According to HSE06, monoclinic Zr8N2O (C2/m) has a DOS within ~0.4 eV of EF of 0.434 states/eV per atom.
At the HSE06 level, hexagonal ordered TiP0.5Sb0.5 (P6_3/mmc) shows a DOS within ~0.4 eV of EF of 0.326 states/eV per atom.
According to PBEsol, Ba3Pt7Ga2 (C2/m) (remark: doubtful: it relaxed to a cell whose proportions differ from the given one's by over 8%) has a DOS within ~0.4 eV of EF of 0.397 states/eV per atom, a VRH shear modulus G of 51.15 GPa, a Young's modulus (Voigt–Reuss–Hill average) of 134.6 GPa, a second-order elastic constant C11 of 193.9 GPa, a second-order elastic constant C12 of 79.04 GPa and a second-order elastic constant C13 of 87.33 GPa.
At the r²SCAN+SOC level, a Na-for-Rh substitution in tetragonal NbRh (P4/mmm) (substitution level 1/16) shows a DOS within ~0.4 eV of EF of 0.792 states/eV per atom.